Simulation summary

Within transition-state theory with Eckart tunneling on ωB97M-V//ωB97X-D3(BJ) (ωB97X-V for some structures), the gas-phase reaction MoOCl4 + Si(OH)(CH3)(OSiH3)2 → Mo(OSi(CH3)(OSiH3)2)(OH)Cl4 (second reactant: a molecular model of a silanol beside a methyl; surface modeled: a low-k organosilicate) (remark: not checked against measurements) is found to have a log10(k∞/k_coll) at 100 °C of -20.5, a log10(k∞/k_coll) at 200 °C of -17.8, a log10(k∞/k_coll) at 300 °C of -16.0 and a log10(k∞/k_coll) at 400 °C of -14.7. polar orthorhombic (Pca21) ZrO2 with Y on 6.25% of the cation sites and Nb on 6.25% of the cation sites ((001) film at -2% biaxial strain, one quasi-random Zr28Y2Nb2O64 cell) was studied in HSE06 on r2SCAN+rVV10 geometries (remark: not checked against measurements), where its calculated band gap (counting any defect levels) equals 4.71 eV. Within LDA, cation-deficient wurtzite ZnO with 4.17% of cation sites vacant to compensate Y on 8.33% of cation sites (no applied stress, one SQS realization with cell contents Zn₄₂Y₄O₄₈) (remark: not checked against measurements) is found to have a unit-cell edge length a of 3.197 Å and a cell parameter c of 5.184 Å. The point defect Alᵢ in GaAs (q = +3, defect density 1×10²⁰ cm⁻³, without phonon-carrier scattering) was studied in PBEsol (partly with r2SCAN force constants) + T-matrix and Boltzmann transport (remark: the same calculation in r2SCAN missed its lab check on dopants that give free carriers; the defect's scattering is probably a little low), where its reduction in lattice thermal conductivity at 300 K equals 38 % and its increase in thermal resistivity at 300 K equals 17 m K/kW.